Calculated properties

Co₈Fe₂WNb (space group P4̄m2) (2/2 SL) was studied in DFT-PBEsol, where its density of states within about 0.4 eV of the Fermi energy equals 1.297 states/eV per atom, its spin polarization near EF equals -50.22 % and its largest local spin magnetic moment μ_spin equals 2.619 Bohr magnetons.